Simulation summary

Compound  Space group  Functional  Result  measured
SrAl2  I41/amd, tetragonal  PBE  density 2.85 g/cm³; energy above competing phases 58 meV/atom; cohesive energy 3.03 eV/atom; states at Fermi level 0.67 per eV per atom  SrAl2 (orthorhombic, Imma): density 3.12 g/cm³
SnBi2  R-3m, rhombohedral  r2SCAN  density 7.82 g/cm³; cohesive energy 2.56 eV/atom; states at Fermi level 0.142 per eV per atom  -
C3NCl  P21/m  r2SCAN+D4  density 1.61 g/cm³; energy above competing phases 760 meV/atom  -
VFeB3  Cmcm, orthorhombic  PBE  density 5.87 g/cm³; energy above competing phases -20 meV/atom; cohesive energy 6.43 eV/atom; states at Fermi level 0.48 per eV per atom  -
SrAl2O4  R-3, rhombohedral  r2SCAN  density 3.39 g/cm³; energy above competing phases 97 meV/atom; cohesive energy 6.13 eV/atom  -
lithiated spinel LiVO2  -  r2SCAN  density 4.29 g/cm³; energy above competing phases 38 meV/atom; cohesive energy 5.53 eV/atom  density 4.23 g/cm³ (high-pressure form, cubic, single crystal)
TiRu3Os2Al4  P4/mmm, tetragonal  r2SCAN  density 10.25 g/cm³; energy above competing phases 7 meV/atom; cohesive energy 6.10 eV/atom; states at Fermi level 0.66 per eV per atom  -
LuCuSi  P63/mmc  PBE  density 8.37 g/cm³; energy above competing phases -36 meV/atom; cohesive energy 4.72 eV/atom; states at Fermi level 0.36 per eV per atom  -
IrPTe  P213, cubic  r2SCAN  density 10.45 g/cm³; energy above competing phases 7 meV/atom; cohesive energy 4.84 eV/atom  -
PbMn2O4  Ama2, orthorhombic  r2SCAN+U+rVV10  density 7.33 g/cm³; energy above competing phases 50 meV/atom  -
PrB2O4Cl  P-1  r2SCAN+rVV10  density 4.16 g/cm³; energy above competing phases 2 meV/atom  -
BiAuTe  C2/c, monoclinic  r2SCAN+rVV10  density 10.39 g/cm³; cohesive energy 3.08 eV/atom; states at Fermi level 0.022 per eV per atom  -